First-principles data

According to HSE06, a complex of a Ge vacancy and a Si-on-Ge substitution in tetragonal GeO2 (charge -3, spin 1/2, about C1 symmetry, nucleus: Si with 6 O at 1.76 to 1.81 Å, part of the defect, 1.8 Å from the atom with the most spin) has an integrated spin magnetization in the atom's Voronoi volume of -0.010 electrons, a PAW-sphere s spin population of the atom of -0.003 electrons, a site-projected net spin of p character (PAW sphere) of -0.006 electrons and a d contribution to the site's PAW-sphere spin magnetisation of -0.003 electrons. According to HSE06, a Ce-on-Dy substitution in Dy2O3 [#206] (at the 8a Wyckoff position with 6 O nearest neighbours, average distance 2.28 Å) (remark: not checked against measurements) has a most positive stable charge state of 1 e. At the HSE06 level, an O vacancy with 2 Al in place of 2 Hf beside it near the interface of amorphous HfO2 on amorphous InGaZnO4 (0.0 Å into the amorphous HfO2 from interface 1) (remark: one site in one model) shows a net spin moment of the cell at charge 0 of 0.00 μB. According to rev-vdW-DF2 on r²SCAN+rVV10 geometries, the reaction Si-O + HBr → Si-Br + H-O of one molecule with one Si-O bond in BPSG (Si28B6P4O75 model, Si:B:P = 14:3:2) (avg. over 3 typical bond sites) (remark: barely checked against measurements; the glass is a bond-switching model; probably about 0.2 eV too low, to judge by coupled cluster on molecules; at some sites the attacked bond doesn't fully break) has an E(TS) − E(free molecule) − E(empty glass) of 1.72 eV and an Ea (from the molecule's lowest state next to the bond) of 1.96 eV.